Computed values

crystal; space group; system; method; result
LaRhAsF; P4/nmm, tetragonal; (101) slab, 10.9 Å thick film; PBEsol; D(E) averaged from about 0.2 eV below to about 0.2 eV above EF 0.357 states/eV per atom
Pb₂CdSe₃; P-3m1, trigonal; (10-10) slab, 10.9 Å thick film; r2SCAN; specific surface energy 0.41 J/m^2
RbAu₃Si; R3m, rhombohedral; (11-20) slab, 6.8 Å thick film; LDA; EA 3.84 eV
Ir2AuZn4; Cmmm; Ga substituting for Zn (11-fold site), 1 in 16; r²SCAN+SOC; D(E) averaged from about 0.4 eV below to about 0.4 eV above EF 0.281 states/eV per atom